Computed values

r2SCAN+rVV10 run on bare Mo(110), surface Mo atom (bonded to H and 10 Mo, and to C of the adsorbate; 0.1 Å above the adsorbate-free surface's top heavy atom; one of 2 alike) beside the adsorbed product of the step Me* → CH2* + H* (earlier: Me is adsorbed alone), coverage 0.89 per nm² (remark: the product may have lower forms) finished: bond length Mo-H = 2.04 Å, shortest bond length Mo-Mo = 2.68 Å, longest bond length Mo-Mo = 3.16 Å, bond length Mo-C (to the adsorbate) = 2.35 Å